DFT results

When a Zn atom (bonded to 4 O; 3.51 Å from the defect) at interstitial H (charge +1; as a hydroxyl; nearest metals Zn at 2.2 Å, Zn at 2.4 Å, Zn at 2.4 Å, Zn at 2.7 Å and In at 2.7 Å) in a-InZnO (In:Zn = 1:5) is calculated with LAK on r2SCAN geometries (remark: such values missed their lab check; a learned potential made the glass; includes a lasting rearrangement of the glass), the QCC C_Q for Zn-67 is 12.2 MHz.
When a Zn atom (bonded to 4 O; 2.37 Å from the defect) at interstitial H (charge +1; as a hydroxyl; nearest metals Zn at 2.3 Å, Zn at 2.4 Å, Zn at 2.5 Å, In at 2.6 Å and Zn at 2.7 Å) in amorphous In-Zn oxide (In:Zn = 1:2) is calculated with LAK on r2SCAN geometries (remark: such values missed their lab check; a learned potential made the glass; includes a lasting rearrangement of the glass), the QCC C_Q for Zn-67 is -15.9 MHz.
When a Zn atom (bonded to 4 O; 3.93 Å from the defect) at interstitial H (charge -1; as a hydroxyl; nearest metals Zn at 2.5 Å, Zn at 2.5 Å, Zn at 2.6 Å, Zn at 2.6 Å and Zn at 2.9 Å) in a-GaZnO (Ga:Zn = 1:5) is calculated with LAK on r2SCAN geometries (remark: such values missed their lab check; a learned potential made the glass; it may ionize in a larger cell; metals trap two of the electrons, and in HSE06 such forms are almost never as stable as charge +1; includes a lasting rearrangement of the glass), the QCC C_Q for Zn-67 is -14.8 MHz.
We ran r2SCAN with semicore states on a Zn atom (bonded to 5 O at 1.95 to 2.32 Å) in a-GaZnO (Ga:Zn = 1:2) (defect-free quenched configuration #6) (remark: such values missed their lab check; a learned potential made the glass) and found that its QCC C_Q for Zn-67 is -22.3 MHz.